CaZrGeO₅ [P1̄]; hybrid DFT (HSE06); heat of formation: -2.84 eV/atom
powellite (CaMoO₄); DFT (r2SCAN); modulus of rigidity: 41 GPa; Young's modulus E: 105 GPa [experiment: shear modulus 39.9 GPa (powellite, single crystal, 298 K, isotropic average), Young's modulus 103 GPa]
Cr8Re [I4/mmm], double counting: fixed, kelvin: 600, wavelength: 250; r²SCAN+DMFT at 600 K with a fixed double counting; paramagnetic gap from the DMFT optics calculation: 0.0 eV; R(250 nm) from DMFT: 66 %
SmCoGe (201) [Pnma]; DFT (r2SCAN); surface energy per unit area: 1.32 J m-2
Ra₄ZrTi₃O₁₂ [I4mm]; hybrid DFT (HSE06); calculated bandgap: 3.61 eV
CaTa₄VO₁₂ [P1], temperature: 300; hybrid DFT (HSE06); four-phonon scattering fraction for heat-carrying phonons at 300 K (BTE, HSE06): 13.3 %; phonon mean free path at 50% cumulative lattice thermal conductivity at 300 K (BTE, HSE06): 18.6 nm
Mg₄Se₃S [R3m], temperature: 300, mass of: Se, mass: 32.1; Boltzmann equation in r²SCAN, with Se's mass set to 32.1; directionally averaged κL at 300 K from the r2SCAN phonon BTE with one element's mass altered: 24.87 W/(m·K); maximum directional κL at 300 K from the r2SCAN phonon Boltzmann transport equation with one element's mass modified: 25.84 W/(m·K); κ_lat along the lowest-conductivity axis (T = 300 K, BTE, r²SCAN, mass of one atomic species changed): 22.93 W/(m·K); κL,max/κL,min at 300 K (r²SCAN, BTE, mass of one element modified): 1.13; r2SCAN BTE isotope-pure κph at T = 300 K, averaged over directions, with one element assigned a different mass: 26.31 W/(m·K); average phonon linewidth-to-frequency ratio at 300 K from the r2SCAN Boltzmann transport equation with the mass of one element modified: 0.76 %
Hf₂GaC [P6₃/mmc]; r²SCAN, from the Fermi surface; ⟨ħω_p⟩: 4.26 eV
NiV2O6 [P-1]; r²SCAN+U; MFP above which phonons contribute half of κL at 300 K from the Boltzmann transport equation with r²SCAN+U: 32.3 nm; Γ_4ph/Γ_total of heat-carrying phonons at 300 K (r2SCAN+U, BTE): 5.7 %
Ruddlesden-Popper Ba₂PbO₄; HSE06, of the electrons alone, at long wavelengths; birefringence magnitude: 0.043; refractive index: 2.069
Ta4N5 [I4/m]; r²SCAN with the coupling to phonons; γ (r2SCAN): 8.44 mJ/(mol K²)
SbTe₂ [P3̄m1], element: Sb; r²SCAN, calibrated; ¹²¹Sb isomer shift: -4.62 mm/s
InAl₂P₃ [Imm2]; DD-r²SCANH with spin-orbit coupling; calculated bandgap: 2.41 eV
Y4Sb3 [I-43d]; r²SCAN+rVV10; modulus of rigidity: 36 GPa; Young's modulus E: 93 GPa
RhTe6I3 [R-3c]; derived from AMSET without the carriers' screening of phonons (r²SCAN's bands fitted to HSE06's, with spin-orbit coupling), and from the phonons' Boltzmann equation (r²SCAN+rVV10); dimensionless figure of merit at 600 K, optimized over hole concentration, with the phonon thermal conductivity scaled from 300 K: 1.224
Sn5Se4 [P21/c]; r²SCAN+rVV10; heat of formation: -0.33 eV/atom
Sc₃Mg₄Al [Immm]; DFT (r2SCAN); modulus of rigidity: 33 GPa; Young's modulus E: 82 GPa
SrRhO₃ [Pnma]; DFT (r2SCAN); highest magnetic moment on any atom: 0.50 μ_B; saturation magnetisation μ_0M_s: 0.19 T; abs((N_↑ − N_↓)/(N_↑ + N_↓)) at EF: 100 %; min(E_non-FM) − EFM: 27 meV per magnetic atom
Cu₂HgSnTe₄ [I4̄2m]; DFT (r2SCAN); B0: 49 GPa
Zn2TeSe [P3m1]; r²SCAN+rVV10; lattice contribution to the thermal conductivity along a at 300 K (Boltzmann transport, r2SCAN functional): 11.68 W/(m·K); b-axis κl at T = 300 K obtained by solving the BTE with the r²SCAN functional: 11.68 W/(m·K); lattice thermal conductivity along the c axis at 300 K (BTE, r2SCAN): 10.64 W/(m·K); phonon mean free path at 50% cumulative lattice thermal conductivity at 300 K (BTE, r2SCAN): 87.3 nm; isotropic average of the lattice thermal conductivity tensor at 300 K without isotopic disorder (phonon Boltzmann equation, r2SCAN meta-GGA): 11.89 W/(m·K); fractional four-phonon contribution to the inverse lifetime of heat-carrying phonons at 300 K from Boltzmann transport theory at the r2SCAN level: 18.1 %
Ca₂Cu₃Si₅ [P4̄m2]; DFT (r2SCAN); maximum zone-center phonon frequency without the nonanalytic correction: 425 cm-1; lowest optical phonon frequency: -78 cm-1
CaPd₂Au₄ [I4/mmm]; DFT (r2SCAN); magnetic moment: 0.00 μB per atom
CrHf₄N₅ [R3̄m]; DFT (r2SCAN); heat of formation: -1.65 eV/atom
Li4YAs2 [R-3m]; DFT (r2SCAN); RMS Fermi velocity vF,rms: 5.25 10⁵ m/s; Drude plasma frequency for E ∥ a: 3.03 eV; b-axis plasma energy ħω_p: 3.03 eV; plasma frequency for light polarized along c: 3.40 eV